Ba<sub>5</sub>Si<sub>8</sub>O<sub>21</sub> in C2/c by r2SCAN0, of the electrons alone, at long wavelengths → birefringence 0.021, refractive index 1.587